First-principles data

formula & case & functional & remark & net spin moment (charge state +1) [μB] & shortest distance across the vacancy, C-C (charge state +1) [Å] & largest Hirshfeld spin of one atom, on C (charge state +1) [μB] \\
\hline
a Si vacancy near the interface of SiO2 on 4H-SiC(11-20) & 3.8 Å into the 4H-SiC from interface 2, at a site bonded to 4 C & hybrid DFT (HSE06) & one site in one model; the defect moves or rebonds away from this site & 1 & 1.56 & 0.48 \\